DFT results

Task: estimate the r²SCAN+rVV10 result for Fr$_{2}$I$_{6}$InY (Fm-3m, #225).
Answer: principal EFG component V$_{zz}$ at the Fr site 0.00 ×10²¹ V/m², principal EFG component V$_{zz}$ at the Y site 0.00 ×10²¹ V/m², principal EFG component V$_{zz}$ at the In site 0.00 ×10²¹ V/m², principal EFG component V$_{zz}$ at the I site 17.4 ×10²¹ V/m², asymmetry parameter of the electric field gradient at I 0.00 and unsigned quadrupole coupling constant (QCC) of I 289 MHz

Q: What does r2SCAN give for Cu$_{2}$GaS$_{4}$Sb (Pmn2$_{1}$, #31)?
A: The principal EFG component V$_{zz}$ at the Cu site is 1.06 ×10²¹ V/m², the asymmetry parameter of the electric field gradient at Cu is 0.65, the unsigned quadrupole coupling constant (QCC) of Cu is 5.65 MHz, the highest zero-field quadrupole resonance frequency of the Cu nuclei is 3.02 MHz, the principal EFG component V$_{zz}$ at the Ga site is -2.87 ×10²¹ V/m² and the asymmetry parameter of the electric field gradient at Ga is 0.00.

Q: What does r2SCAN give for Co$_{8}$Sc$_{3}$Ti (R3m, #160)?
A: The bulk resistivity times mean free path along the axis where the product is largest is 14.9 ×10⁻¹⁶ Ω m² and the spin polarization P of the electric current is 32 %.

Q: What does r2SCAN give for Ba8Ni6N7 (C2/c)?
A: The elastic constant C$_{46}$ is -1.6 GPa.

Q: What does r2SCAN give for GeLaRuSi$_{2}$ (I4mm, #107)?
A: The ΔH$_{f}$ is -0.72 eV atom⁻¹.

Task: estimate the r2SCAN result for W6Mo5Mn (P-1).
Answer: plasma frequency 3.99 eV, RMS Fermi velocity 4.28 ×10⁵ m/s, λ × ρ$_{0}$ 14.5 ×10⁻¹⁶ Ω m², minimum unscreened plasma frequency 3.56 eV, maximum plasma frequency 4.34 eV and ρ × λ (best axis) 12.7 ×10⁻¹⁶ Ω m²

Q: What does r²SCAN+U give for F$_{11}$V$_{5}$ (P2$_{1}$/c, #14)?
A: The ΔH$_{f}$ is -2.96 eV atom⁻¹.

Task: estimate the r2SCAN result for FeRh$_{2}$V (I4/mmm, #139).
Answer: bulk resistivity times mean free path along the axis where the product is largest 8.82 ×10⁻¹⁶ Ω m²

Task: estimate the r2SCAN result for BaMgGa (P-62m).
Answer: plasma frequency 1.45 eV, RMS Fermi velocity 2.49 ×10⁵ m/s, λ × ρ$_{0}$ 68.3 ×10⁻¹⁶ Ω m², minimum unscreened plasma frequency 1.36 eV, maximum plasma frequency 1.62 eV and ρ × λ (best axis) 52.6 ×10⁻¹⁶ Ω m²

Q: What does r²SCAN shifted to the HSE06 gap give for Li2PaS3 (C2/m)?
A: The theoretical optical absorption onset relative to E$_{g}$ is 0.03 eV, the direct absorption onset at α = 10 μm⁻¹ is 4.43 eV, the absorption coefficient at 589 nm from direct transitions is 6.1 per μm and the ideal solar conversion efficiency of a 0.5 micron thick PV cell without phonon-assisted absorption is 20.5 %.

Task: estimate the r2SCAN result for ordered Cd$_{0.8}$Zn$_{0.2}$S (R3m, #160).
Answer: hydrostatic pressure coefficient of the energy gap 33.9 meV/GPa, theoretical derivative of the band gap with respect to ln V -2.12 eV, theoretical derivative of the smallest direct gap with respect to ln V -2.12 eV and bulk modulus B 62.6 GPa

Q: What does r2SCAN give for Zr8N7 (C2/m)?
A: The bulk modulus is 237 GPa.